| Formula | System | Theory | Remark | Result |
|---|---|---|---|---|
| hydroxyl-terminated hexagonal La₂O₃(0001) with a surface OH density of 10.0 nm⁻² | reaction O-H* + O-AlMe2* → (O)2AlMe* + CH4 (later ligand exchange; following O-H* + AlMe3 → O-AlMe2* + CH4; the grafted Al is bonded to one O and one OH of the surface), surface supercell of 1.20 nm² | r2SCAN+rVV10 | may be largely strain; other bonds change too | ZPE(separated products) − ZPE(initial state) -0.01 eV |
| bare cubic TaN(100), distorted | etch step Cl2(g) → 2 Cl (each on 1 Ta) (Cl2 breaking its Cl-Cl bond), cell area 1.54 nm² | r2SCAN+rVV10 | its electronic state is in doubt; the ideal slab's distortion is peculiar to this cell | ΔZPE of reaction (separated reactants → product) 0.05 eV |
| β-Si₃N₄(0001) surface with 6.0 NH₂ groups and 6.0 NH groups per nm² | etch step (*N)2(*NH)HfF + HCl(g) → (*N)2HfClF···*NH2 (HCl adding across the Hf-N back bond (to *NH); Hf in place of the reacting Si atom; the site also has a dative bond to *NH), in-plane cell area of 1.50 nm² | r2SCAN+rVV10 | - | ΔZPE of reaction, from isolated reactants to product 0.19 eV |
| clean GaAs(110) | reaction Ga(CH3)3(g) → Ga(CH3)2* + CH3* (dissociative adsorption; Ga(CH3)2 goes to the As atom and CH3 to the In atom) at two bonded surface atoms (bare In and bare As), 1.35 nm² cell | r2SCAN+rVV10 | - | ΔZPE of reaction (separated reactants → product) 0.05 eV |
| β-phase ZrF₄(100) with a single added ZrF₄ unit | ligand transfer F* + Zn(C2H5)2 → C2H5* + ZnF(C2H5), which hands C2H5 to the added Zr atom (originally bonded to 6 F), cell area 1.54 nm² | r2SCAN+rVV10 | the product has a lower form | ZPE correction to the reaction energy (separated reactants → separated products) -0.01 eV |
| pristine α-Al₂O₃(0001) | etch step *AlF2 + HF(g) → *AlF2-F + H (on 1 O), where F is shared with Al (HF splitting its H-F bond; once the site has reacted with 2 HF), cell area 1.37 nm² | r2SCAN+rVV10 | - | ΔZPE of reaction (separated reactants → product) 0.09 eV |
| Ru(101̄0) with 1.1×10¹⁴ F/cm² on its terrace | etch step *RuO + *F → RuOF(g) (the Ru is an adatom, and takes F from the terrace), cell area 0.92 nm² | r2SCAN+rVV10 | its electronic state is in doubt; r2SCAN+rVV10's magnetism here may be an artefact; the open-shell product is less sure | zero-point contribution to ΔE_rxn to the separated products -0.04 eV |
| hydroxylated bixbyite In₂O₃(111) with 3.4 bridging OH/nm² | reaction O-InMe2* + O → O-InOMe* + Me (ligand's substitution by a radical; following O-H* + InMe3 → O-InMe2* + CH4; the grafted In is bonded to one O and one OH of the surface), surface supercell of 1.78 nm² | r2SCAN+rVV10 | - | ZPE correction to the reaction energy, separated reactants → separated products -0.11 eV |
| MgF₂ surface with (110) orientation | ligand transfer F* + In(CH3)3 → CH3* + InF(CH3)2, which hands CH3 to a top Mg atom (originally bonded to 5 F), cell area 1.58 nm² | r2SCAN+rVV10 | the ligand ends on another atom | ZPE correction to the reaction energy (separated reactants → separated products) -0.03 eV |